Simulation summary

At the r2SCAN meta-GGA level, a Zn atom (bonded to 4 O; 2.99 Å from the defect) at an O vacancy holding one H (charge -1; as H on metal; the missing O was bonded to 2 In and 1 Ga; nearest metals Zn at 1.7 Å, In at 2.0 Å, In at 2.5 Å, Zn at 3.0 Å and Ga at 3.5 Å) in a-InGaZnO4 model prepared by cooling at 270 K/ps (remark: not checked against measurements; a learned potential made the glass; it may ionize in a larger cell; metals trap two of the electrons, and in HSE06 such forms are almost never as stable as charge +1; without the cell's charged background, about 0.2 eV higher per unit of positive charge; with the core hole its sign may differ) shows an initial-state Zn 1s binding-energy shift (relative to its element's mean in the defect-free film) of 0.04 eV and an initial-state Zn 1s binding-energy shift (relative to the same atom without the defect) of 0.31 eV.